Computed values

Crystal  System  Theory  Remark  ¹⁷O QCC (C_Q) [MHz]  Asymmetry η_Q of the quadrupole coupling tensor
a-InGaZnO₄ model prepared by cooling at 3 K/ps  O atom (bonded to 2 In and 1 Ga; to 3 In and 1 Ga without the defect; 1.79 Å from the defect) at an O vacancy (charge +2; the missing O was bonded to 1 In, 1 Ga and 2 Zn; nearest metals Zn at 2.1 Å, Zn at 2.2 Å, Ga at 2.2 Å, In at 2.3 Å and Ga at 2.9 Å)  r2SCAN  such values missed their lab check; a learned potential made the glass  4.92  0.43